Calculated properties

r2SCAN+SOC gives the (010) WPt5 surface [Cmmm, no. 65] (5.9 Å thick film) a density of states N(E) averaged over approximately E_F ± 0.2 eV of 1.162 states/eV per atom.
Hartree-Fock gives Ti substituting for Gd in M-type GdTaO4 [C2/c] (1 in 4) a total spin magnetic moment of the cell of 22 μ_B and a largest local magnetic moment (spin contribution) of 6.912 μ_B.
PBEsol predicts that the neutral As vacancy (site 3 of 4) in Ga3BAs4 [P3m1, no. 156] (32-atom supercell) has a density of states N(E) averaged over approximately E_F ± 0.4 eV of 0.122 states/eV per atom.
r2SCAN predicts that the neutral Ga vacancy in Cu2GaAlO4 [Pmma, no. 51] (32-atom supercell) has an average outward relaxation of the first-neighbor shell around the defect of 0.111 Å and a maximum atomic displacement in the host lattice of 0.116 Å.